[DFT (r2SCAN)] a-InGaZnO₄ (low density, 5.53 g/cc), O atom (bonded to 1 In and 2 Ga; 3.05 Å from the defect) at an O vacancy holding two H (charge 0; as two H on metals; the missing O was bonded to 1 In and 2 Ga; nearest metals Ga at 1.6 Å, In at 2.2 Å, Ga at 2.5 Å, Zn at 2.9 Å and Ga at 3.6 Å) (remark: not checked against measurements; a learned potential made the glass; with the core hole its sign may differ): O 1s BE shift (initial state only) vs. mean O BE of the defect-free film = 0.19 eV, initial-state O 1s core-level binding energy shift relative to the same atom in the defect-free structure = 0.12 eV
[r2SCAN ΔSCF] α-quartz SiO₂, substitutional tin on the silicon site, charge 0, atom: O with 1 Si at 1.61 Å and 1 Sn at 1.91 Å, 1.9 Å from the defect (remark: such values missed their lab check): O 1s core-level shift (CLS) referenced to the ideal bulk crystal = -0.55 eV, initial-state component of the oxygen 1s XPS chemical shift, referenced to the defect-free host = 0.04 eV, final-state contribution to the O 1s core-level shift relative to the perfect crystal = -0.59 eV